1. ScCu2GaO4 (P-3m1, #164), neutral Ga-on-Sc antisite, supercell size: 32 atoms: DFT (r2SCAN) calculated width of the largest electronic gap close to E_F 1.331 eV, calculated E_LUMO − E_HOMO 1.331 eV